Calculated properties

Calculations on InFeTeO₆ in P4₂nm (600 K) with r²SCAN+U yield a κph ∥ a of 6.5 W/m-K, a lattice thermal conductivity along the b axis of 6.5 W/m-K and a κL along c of 6.7 W/m-K.
Calculations on TmO₂H₂Cl in P2₁/m (300 K) with r²SCAN+rVV10 yield a median vg (heat carriers, lowest-κ direction) of 1.7 km/s and a median phonon scattering time for heat-carrying modes in the direction of poorest heat conduction of 20 ps.